Within PET-OMat-S (machine-learned potential), CdGaRu (Cmcm) (remark: without LO-TO splitting) is found to have a highest optical phonon frequency at Γ of 283 cm^-1.
Within CAM-B3LYP, BaKSb (F-43m) (remark: without LO-TO splitting) is found to have a highest optical phonon frequency at Γ of 117 cm^-1.
Fe$_7$Ni (Cmmm) was studied in PET-OMat-S (machine-learned potential) (remark: without LO-TO splitting), where its highest optical phonon frequency at Γ equals 305 cm^-1.
GdNdO2 (R-3m) was studied in SevenNet-0 (machine-learned potential) (remark: without LO-TO splitting), where its highest optical phonon frequency at Γ equals 371 cm^-1.
C$_2$H$_2$N$_2$S (Pnma) (at 2 GPa) was studied in rVV10 (remark: without LO-TO splitting), where its highest optical phonon frequency at Γ equals 3355 cm^-1.
PbSi$_4$ (Imm2) was studied in PET-OMAD-S (machine-learned potential) (remark: without LO-TO splitting), where its highest optical phonon frequency at Γ equals 473 cm^-1.
Within r²SCAN, Co$_2$GeMg$_2$ (P4/mbm) (remark: doubtful; without LO-TO splitting) is found to have a highest optical phonon frequency at Γ of 330 cm^-1.
Br$_6$SnTi (C2/m) was studied in rev-vdW-DF2 (remark: without LO-TO splitting), where its highest optical phonon frequency at Γ equals 234 cm^-1.
BCMn$_4$ (P4/mbm) was studied in PET-OMat-S (machine-learned potential) (remark: without LO-TO splitting), where its highest optical phonon frequency at Γ equals 632 cm^-1.
CsLiTe$_2$Zn (I-4m2) was studied in WC (remark: without LO-TO splitting), where its highest optical phonon frequency at Γ equals 339 cm^-1.
Within PBEsol, In$_2$Pu (P6/mmm) (remark: not the ground state; without LO-TO splitting) is found to have a highest optical phonon frequency at Γ of 150 cm^-1.
Within HSE06, Nb2Ru (P-3m1) (remark: without LO-TO splitting) is found to have a highest optical phonon frequency at Γ of 255 cm^-1.
C$_{10}$H$_2$F$_4$O$_2$S (P-1) (at 2 GPa) was studied in r²SCAN+D3(BJ) (remark: without LO-TO splitting), where its highest optical phonon frequency at Γ equals 3309 cm^-1.
TiZn$_3$Zr$_2$ (P4/mmm) was studied in SevenNet-l3i5 (machine-learned potential) (remark: doubtful: it relaxed to a cell whose proportions differ from the given one's by over 8%; without LO-TO splitting), where its highest optical phonon frequency at Γ equals 199 cm^-1.
Within PBEsol, Pt2CoAl3 (P4/mmm) (remark: without LO-TO splitting) is found to have a highest optical phonon frequency at Γ of 353 cm^-1.
Within r²SCAN, Cd6SSeTe4 (Cm, No. 8) (remark: without LO-TO splitting) is found to have a highest optical phonon frequency at Γ of 286 cm^-1.
AgCo$_2$In$_2$Pd$_3$ (R3m) was studied in SevenNet-0 (machine-learned potential) (remark: without LO-TO splitting), where its highest optical phonon frequency at Γ equals 181 cm^-1.
Within PET-OMat-S+D3(BJ) (machine-learned potential), C$_{10}$H$_{18}$Br$_2$N$_4$S$_2$Sn (P-1) (at 1 GPa) (remark: without LO-TO splitting) is found to have a highest optical phonon frequency at Γ of 3276 cm^-1.
ordered MoS$_{0.5}$Se$_{1.5}$ (P3m1) (-3% biaxial strain in the (0001) plane) was studied in PET-OMat-S+D3(BJ) (machine-learned potential) (remark: without LO-TO splitting), where its highest optical phonon frequency at Γ equals 446 cm^-1.
Within MACE-MPA-0 (machine-learned potential), B$_3$Ta$_3$W (R3m) (remark: without LO-TO splitting) is found to have a highest optical phonon frequency at Γ of 608 cm^-1.
C$_3$CrHfTa$_2$ (R3m) was studied in PET-OMat-S (machine-learned potential) (remark: without LO-TO splitting), where its highest optical phonon frequency at Γ equals 665 cm^-1.
Within PET-OMat-S (machine-learned potential), La$_3$MnSb$_5$ (P6$_3$/mcm) (remark: without LO-TO splitting) is found to have a highest optical phonon frequency at Γ of 166 cm^-1.
Within SevenNet-l3i5 (machine-learned potential), Cd5MgS3Se3 (P3m1) (remark: without LO-TO splitting) is found to have a highest optical phonon frequency at Γ of 285 cm^-1.
BaSiBr6 (Fm-3m) was studied in PBEsol (remark: without LO-TO splitting), where its highest optical phonon frequency at Γ equals 317 cm^-1.
Within PBEsol, Mo4NiGaS8 (F-43m) (remark: without LO-TO splitting) is found to have a highest optical phonon frequency at Γ of 571 cm^-1.
CI$_2$OS (P2$_1$/c) was studied in r²SCAN+D3(BJ) (remark: without LO-TO splitting), where its highest optical phonon frequency at Γ equals 1820 cm^-1.
Within SevenNet-l3i5 (machine-learned potential), AlCuMgSe$_3$ (Cm) (remark: without LO-TO splitting) is found to have a highest optical phonon frequency at Γ of 358 cm^-1.
C$_{12}$H$_4$I$_4$O$_2$S$_4$ (P-1) (at 4 GPa) was studied in rVV10 (remark: without LO-TO splitting), where its highest optical phonon frequency at Γ equals 3175 cm^-1.
HgNa$_2$S$_2$SnTe$_2$ (Fmm2) was studied in PET-MAD-S 1.6 (machine-learned potential) (remark: without LO-TO splitting), where its highest optical phonon frequency at Γ equals 311 cm^-1.
As$_7$GaIn$_6$ (R3) was studied in PBEsol (remark: without LO-TO splitting), where its highest optical phonon frequency at Γ equals 238 cm^-1.
AgLuSe$_2$ (P-42$_1$m) was studied in r²SCAN (remark: without LO-TO splitting), where its highest optical phonon frequency at Γ equals 198 cm^-1.
Within LDA, Tl3NbO4 (I-42m) (remark: without LO-TO splitting) is found to have a highest optical phonon frequency at Γ of 798 cm^-1.